Computed values

3C-SiC (F-43m), W on C's site, charge +2, W relaxed off the site, no free-carrier scattering, 1e20 defects/cm³
functional: HSE06 (partly with r²SCAN force constants) + T-matrix and Boltzmann transport
remark: the same calculation in r2SCAN missed its lab check on dopants that give free carriers; may not be converged in the phonon mesh; from a small supercell, whose images affect the defect strongly
κ_L (300 K, defect mass perturbation only): 171 W m⁻¹ K⁻¹